Computed values

| Crystal | Symmetry | Case | Method | Remark | Result |
|---|---|---|---|---|---|
| Nb1 Pt2 | No. 71 | gap: HSE06, wavelength: 365, period: 100, width: 30, height: 150 | Meep, on PBEsol | - | wire-grid extinction ratio at 365 nm 42.0 dB; wire-grid transmittance at 365 nm 65 % |
| pyrochlore Y2Ge2O7 | No. 227 | - | AMSET (on r²SCAN's bands) | - | mobility of electrons in the photodiode 147.5 cm²/(V s); mobility of holes in the photodiode 10.5 cm²/(V s) |
| Bi2 S5 Sr2 | No. 164 | - | r²SCAN+rVV10 | - | net moment 0.00 μB/atom |
| Ni1 O6 Pr2 Ti1 | No. 14 | (111) face | r²SCAN+U | 4f levels left out | ionization energy 5.95 eV |
| Bi1 Te1 Ti3 | No. 11 | - | r2SCAN | - | width of the hyperbolic range of photon energy 0.00 eV; chroma C* 4; lightness L* 73; redness a* 2; yellowness b* 3; least plasma energy over polarisations 1.13 eV |
| Al1 Se3 Y1 | No. 63 | - | r²SCAN+rVV10 | - | density 4.69 g/cm³; energy above competing phases 55 meV/atom; cohesive energy 4.77 eV/atom |
| cubic Hf3N4 | I-43d | - | Boltzmann equation in r²SCAN | - | ratio of the best direction's lattice thermal conductivity to the worst's at 300 K by the Boltzmann equation in r2SCAN 1.00; lattice thermal conductivity in its worst direction at 300 K by the Boltzmann equation in r2SCAN 6.77 W/(m K); mean width of the phonons, as a share of their frequency, at 300 K by the Boltzmann equation in r2SCAN 1.37 % |
| Cd4OS3 | P-43m | temperature: 300, grain: 20, mass of: S, mass: 79.0 | Boltzmann equation in the hybrid HSE06, with S's mass set to 79 | - | share of the lattice thermal conductivity that is tunnelling between modes at 300 K by the Boltzmann equation in HSE06, with one element's mass changed 2.07 %; share of the heat-carrying phonons' scattering that is by four-phonon collisions at 300 K by the Boltzmann equation in HSE06, with one element's mass changed 17.2 %; free path beyond which half of the heat is carried at 300 K by the Boltzmann equation in HSE06, with one element's mass changed 88.8 nm; lattice thermal conductivity along a at 300 K by the Boltzmann equation in HSE06, with one element's mass changed 5.49 W/(m K); lattice thermal conductivity along b at 300 K by the Boltzmann equation in HSE06, with one element's mass changed 5.49 W/(m K); lattice thermal conductivity along c at 300 K by the Boltzmann equation in HSE06, with one element's mass changed 5.49 W/(m K) |